First-principles data

B2GP-PLYP-D3(BJ)//ωB97X-D3(BJ) predicts that the electron-induced dipolar dissociation of gaseous ZrCl3(NiPr2) into Cl⁻ and rearranged ZrCl2(NiPr2)⁺ (remark: not checked against measurements) has a thermodynamic threshold (T = 0 K) of 7.87 eV. DFT (PBEsol) gives a single Al adatom on monolayer h-BN under 3% of biaxial tension (remark: the same calculation in r2SCAN+rVV10 missed its lab check on metal adatoms) a ΔE_ads from the free atom (negative = exothermic) of -0.474 eV.